Simulation summary

According to LAK + Landauer transport, O_i at the fcc Rh asymmetric Σ75 (3 -4 0)/(2 -11 10) GB (52.2° misorientation) (site at rank 20 of 164 in descending stability according to a machine-learned interatomic potential, solute atoms per area 0.92 nm⁻²) (remark: the same calculation in r2SCAN missed its lab check on pure metals' clean boundaries; the solute changed the boundary's structure) has a specific resistance added to the clean boundary's of 0.009 fΩ m², a specific resistance of 0.412 fΩ m², a mean electron reflection probability (incident from the (3 -4 0) grain) of 49.3 %, a mean electron reflection probability (incident from the (2 -11 10) grain) of 48.9 % and a Landauer conductance per area of 1.192 ×10¹⁵ S/m².
According to rev-vdW-DF2//r2SCAN+rVV10, Co(acac)2 adsorbed on hydroxylated α-Al2O3(0001), with 15.3 bridging OH per nm² (coverage 0.73 per nm², intact) (remark: not checked against measurements) has an adsorption energy (negative if bound) of -1.50 eV.
At the r²SCAN level, an O atom (bonded to 3 In; 2.63 Å from the defect) at an O vacancy holding one H (charge -1; as H on metal; the missing O was bonded to 2 In and 1 Zn; nearest metals Zn at 1.7 Å, In at 1.7 Å, In at 2.3 Å, Zn at 3.2 Å and In at 3.3 Å) in low-density a-InGaZnO4 model with ρ = 5.53 g·cm⁻³ (remark: not checked against measurements; a learned potential made the glass; metals trap two of the electrons, and in HSE06 such forms are almost never as stable as charge +1; without the cell's charged background, about 0.2 eV higher per unit of positive charge; with the core hole its sign may differ) shows an initial-state O 1s binding-energy shift (relative to its element's mean in the defect-free film) of -0.23 eV and an initial-state O 1s binding-energy shift (relative to the same atom without the defect) of 0.07 eV.
According to PBE0-D3(BJ), the gas-phase reaction Zn(C2H5)Br → ZnBr + C2H5 (remark: not checked against measurements) has a reaction enthalpy at 298 K of 269.5 kJ/mol and a reaction entropy at 298 K and 1 bar of 170 J/(mol K).
According to transition-state theory on HSE06-D3(BJ)//r2SCAN+rVV10, the etch step (*Ge)GeF3 + HF(g) → *GeH + GeF4(g) (HF breaking the last Ge-Ge back bond; once the site has reacted with 2 HF) on Ge(111), with one H on each top Ge atom (1.25 nm² cell) (remark: r2SCAN+rVV10 missed its lab check on barriers; a barrierless path may exist; other bonds change too) has a log10 of the rate of crossing the barrier in s⁻¹ (from the gas at 1 Torr, per free site, 25 °C) of -27.9, a log10 of the rate of crossing the barrier in s⁻¹ (from the gas at 1 Torr, per free site, 250 °C) of -14.8, a log10 of the rate of crossing the barrier in s⁻¹ (from the gas at 1 Torr, per free site, 600 °C) of -7.7, a log10 of the rate constant of crossing the barrier in s⁻¹ (from the adsorbed state, 25 °C) of -23.8, a log10 of the rate constant of crossing the barrier in s⁻¹ (from the adsorbed state, 250 °C) of -8.6 and a log10 of the rate constant of crossing the barrier in s⁻¹ (from the adsorbed state, 600 °C) of -0.4.
At the optB88-vdW//r2SCAN+rVV10 level, the reaction O-H* + Hf(NMe2)4 → O-Hf(NMe2)3* + HNMe2 (Hf(NMe2)4 = tetrakis(dimethylamido)hafnium) on a-HfO2 slab with 6.7 surface OH per nm² (1.19 nm² supercell) (remark: r2SCAN+rVV10 missed its lab check on barriers; a lower path may exist; includes a rearrangement of the surface; one patch of a glass that a learned potential made) shows an activation barrier (from the adsorbed state) of 0.02 eV.
According to optB88-vdW//rev-vdW-DF2, SiH4 adsorbed on Ni-terminated δ-Ni2Si(100) (axes b < a < c) precovered with 1.9 (EtCp) per nm² (surface cell area 1.57 nm²) (remark: the same calculation in rev-vdW-DF2 missed its lab check on clean surfaces; it may split as it lands) has an adsorption energy (negative if bound) of -1.31 eV.
At the LAK on r2SCAN geometries level, an In atom (bonded to 6 O; 3.99 Å from the defect) at an O vacancy holding one H (charge +1; as H on metal; the missing O was bonded to 3 In and 1 Zn; nearest metals In at 2.0 Å, In at 2.2 Å, Zn at 2.3 Å, In at 2.4 Å and Zn at 3.2 Å) in a-InGaZnO (In:Ga:Zn = 4:1:1) (remark: such values missed their lab check, which had only other elements; a learned potential made the glass) shows a quadrupole coupling C_Q of ¹¹⁵In of 205 MHz.
According to r²SCAN, a free-standing 0.96 nm diameter [2-1-10] nanowire of osmium (Os) (P6_3/mmc) (14-atom repeat unit) (remark: magnetic here, unlike the bulk, perhaps spuriously) has a mean change in bond length on relaxing from the ideal cut of -1.9 % and a largest distance between nuclei across the wire of 8.7 Å.
At the r²SCAN level, Mg at the Ga position complexed with an O vacancy in β-gallium(III) oxide (charge state +1, O site with 4 Ga neighbours at 1.87–2.08 Å and Ga site with 6 O neighbours at 1.94–2.08 Å) (remark: such values missed their lab check) shows an initial-state O 1s binding-energy shift from the perfect crystal (one atom 5.5 Å from the defect's centre) of 1.06 eV.
At the ωB97X-D3(BJ) level, gaseous HfI(NMe2)3⁻ (doublet, anion of: tris(dimethylamido)iodohafnium) (remark: the ion is at best metastable) shows a Hirshfeld charge on the Hf atom of 0.44 e, a Hirshfeld charge on the I atom of -0.43 e, a least positive Hirshfeld charge on one dimethylamido ligand of -0.35 e, a most positive Hirshfeld charge on one dimethylamido ligand of -0.31 e, a Hirshfeld spin population on the Hf atom of 0.77 and a Hirshfeld spin population on the I atom of 0.07.
At the r2SCAN+rVV10 level, the reaction N-H* + Hf(NMe2)4 → N-Hf(NMe2)3* + HNMe2 (Hf(NMe2)4 = tetrakis(dimethylamido)hafnium) at a full inhibitor layer of 2,2,6,6-tetramethyl-3,5-heptanedione (enol) (bound by Hthd + NH2* → C11H19O2* + NH3; 1.7 per nm²), less one molecule per cell, on amorphous Si3N4 with 4.3 NH2 and 4.3 NH per nm² (1.16 nm² cell) (remark: one patch of a glass that a learned potential made; the reference layer relaxed to a lower form; the slab has a lower form) shows a Bader charge of the reacting H atom at the transition state of 0.47 e and a Bader charge of the reacting Hf atom at the transition state of 2.46 e.
According to r2SCAN+rVV10, wurtzite Al0.75Sc0.25N with 8.33% B on the cation sublattice ((0001) film, equibiaxial strain 0%, one SQS realization, cell contents Al32Sc12B4N48) has a mean Born effective charge of Al (perpendicular to c) of 2.62 e, a mean Born effective charge of Al (along c) of 2.76 e, a mean Born effective charge of B (perpendicular to c) of 2.18 e, a mean Born effective charge of B (along c) of 2.66 e, a mean Born effective charge of Sc (perpendicular to c) of 3.05 e and a mean Born effective charge of Sc (along c) of 3.25 e.
According to r²SCAN, an O atom (bonded to 2 Ga and 2 Zn at 1.90 to 2.12 Å) in amorphous Ga-Zn-O with Ga:Zn = 5:1 (pristine, quenched model 1) (remark: such values missed their lab check; a learned potential made the glass) has a quadrupole coupling C_Q of ¹⁷O of 2.40 MHz and a field-gradient asymmetry η of 0.44.
At the r²SCAN level, P-doped wurtzite Al0.67Sc0.33N (8.33% anion substitution) (fully relaxed Al32Sc16P4N44 supercell, one special quasi-random structure) (remark: the same calculation in r2SCAN+rVV10 missed its lab check) shows an optical permittivity perpendicular to c of 5.41 and an optical permittivity along c of 5.86.
At the LAK level, AlAu2Ti (Fm-3m) (remark: not checked against measurements; the lattice has imaginary phonons at 295 K in one or more functionals) shows a product ρλ of resistivity and mean free path (constant mean free path) of 13.4 ×10⁻¹⁶ Ω m².
According to CCSD(T)//ωB97X-D3(BJ), the gas-phase ion-pair formation e⁻ + LaO(OH) → La(OH)⁺ + O⁻ + e⁻ (remark: not checked against measurements) has a thermochemical threshold energy at 0 K of 11.28 eV.
According to r2SCAN+rVV10, polar orthorhombic (Pca21) ZrO2 with Sc on 6.25% of the cation sites and compensating vacancies on 1.56% of the O sites (coherently strained (001) film, 0% biaxial, disorder represented by one Zr30Sc2O63 quasirandom cell, single ferroelectric domain, 1-axis long, 3-axis parallel to the fluorite-referenced polarization) has a clamped-ion piezoelectric constant e33 of 0.62 C/m², an internal-strain part of the piezoelectric constant e33 of -2.05 C/m² and a clamped-ion elastic constant C33 of 420 GPa.
At the rev-vdW-DF2 level, the reaction SiBr3Cl* → SiBr2Cl* + Br* on Si-terminated ZrSi2(021) (axes c < a < b) (remark: this method missed its lab check) shows an activation barrier from the adsorbed reactant of 0.11 eV and an energy of the transition state relative to the gas-phase reactant of -0.37 eV.
According to scalar-relativistic PBE0, an isolated pair of neutral Be and Br atoms (lowest electronic state found, head-on collision, by centre-of-mass energy) (remark: not checked against measurements) has a distance of closest approach (at 1 eV) of 1.436 Å, a distance of closest approach (at 3 eV) of 1.371 Å, a distance of closest approach (at 10 eV) of 1.226 Å, a distance of closest approach (at 30 eV) of 1.020 Å, a distance of closest approach (at 100 eV) of 0.739 Å and a distance of closest approach (at 300 eV) of 0.520 Å.
According to HSE, wurtzite Al0.75Sc0.25N with Be on 4.17% of the cation sites and O on 4.17% of the anion sites (stress-free, one quasi-random Al34Sc12Be2N46O2 cell) (remark: this method missed its lab check) has a calculated band gap (counting any defect levels) of 4.79 eV.
According to DFT-LDA, polar orthorhombic (Pca21) HfO2 with Sc on 6.25% of the cation sites and compensating vacancies on 1.56% of the O sites ((111) film at 0% biaxial strain, one quasi-random Hf30Sc2O63 cell, single domain, axis 1 the long one and 3 along the polarization as counted from fluorite) (remark: not checked against measurements) has an elastic constant C44 of 89 GPa, an elastic constant C55 of 93 GPa and an elastic constant C66 of 131 GPa.
At the harmonic transition-state theory on optB88-vdW//rev-vdW-DF2 level, *CH3NC(CH3)NCH → *CH3NC(CH3)NC + *H over Ru(10-15) (remark: the same calculation in rev-vdW-DF2 missed its lab check on barriers) shows a log10 of the forward rate constant in s⁻¹ (200 °C) of 9.9, a log10 of the forward rate constant in s⁻¹ (300 °C) of 10.7, a log10 of the forward rate constant in s⁻¹ (400 °C) of 11.2 and a log10 of the backward rate constant in s⁻¹ (300 °C, per site at unit coverages) of 5.6.
According to r2SCAN+rVV10, a shorted capacitor of polar (Pca21) Hf0.5Zr0.5O2 (001) between Ti-ended TiN(111) electrodes (8 cation planes thick, ordered alloy, rock-salt TiN strained to fit the film, abrupt single-domain model, polarization counted from cubic fluorite, with 1 O added for each outermost cation at its top interface, polarized toward the top interface, planes counted from the interface that the polarization points away from) (remark: not checked against measurements) has an out-of-plane polar cation-anion offset in cation plane 8 of 0.08 Å.